Simulation summary

Al$_{5}$CuRu$_{4}$, (110)-cut slab, thickness ≈ 9 Å, indexed as {310} in the underlying cubic cell
functional: HSE12s
calculated band gap E$_{g}$: 0.00 eV

AuZr$_{3}$C in Cmcm, No. 63, (110) slab, 12.9 Å thick film
functional: HSE06
calculated band gap E$_{g}$: 0.00 eV

Au$_{3}$Pd$_{2}$CuCa$_{6}$ in Cmmm, No. 65
functional: HSEsol
calculated band gap E$_{g}$: 0.00 eV

Au3Sn2Sb in C2/c, (001) surface, 9.5 Å film
functional: HSE06
calculated band gap E$_{g}$: 0.00 eV

MoMg$_{3}$N$_{3}$ in Cmcm, No. 63, (001) slab, 4.4 Å thick film
functional: HSE06
calculated band gap E$_{g}$: 0.56 eV

Li$_{2}$RbF$_{3}$ in I4/mmm, No. 139, (100) slab, 5.8 Å thick film
functional: optPBE-vdW
calculated band gap E$_{g}$: 5.20 eV

BiMnSe3 in P21/m, (100) surface, 12.0 Å film
functional: PBEsol+DMFT
calculated band gap E$_{g}$: 0.00 eV

Ni$_{3}$Pt$_{4}$W$_{2}$ in C2/m, No. 12
functional: HISS+SOC
calculated band gap E$_{g}$: 0.00 eV

OsOCl$_{2}$ in Immm, No. 71
functional: HSE06+D3(BJ)
calculated band gap E$_{g}$: 0.00 eV

SnSe2 in Fdd2
functional: PBEsol
calculated band gap E$_{g}$: 1.29 eV
observed: SnSe2 (P-3m1): band gap = 1.0 eV

ZnRh$_{2}$Ba in R3m, No. 160, (11$\bar{2}$0) slab, 8.7 Å thick film
functional: HISS+SOC
calculated band gap E$_{g}$: 0.00 eV

AlSr, (11$\bar{2}$0)-cut slab, ca. 9 Å thick, outermost aluminum exchanged for tin
functional: optB88-vdW
calculated band gap E$_{g}$: 0.00 eV